Crystal; Space group; Method; Formation energy [eV per atom]
orthorhombic Au₂Si; Cmc2₁; PET-MAD-S 1.6 (machine-learned potential); 0.05